Calculated properties

Calculations on a surface Zr atom (bonded to 6 O, and to O of the adsorbate; 1.8 Å below the adsorbate-free surface's top heavy atom) beside reacted acetylacetone (enol) (split into C5H7O2 (on Zr) and H (on O)) on surface-hydroxylated m-ZrO2(-111) (4.5 OH_br/nm²) (adsorbed at a surface density of 0.75 × 10¹⁴ per cm²) with PBEsol ΔSCF on r2SCAN+rVV10 geometries (remark: its lab check passed, but had no case like this; other products may be lower; less sure for a transition metal in a compound) yield an EB(Zr 3d5/2) − EB(substrate Zr 3d5/2) of 0.12 eV.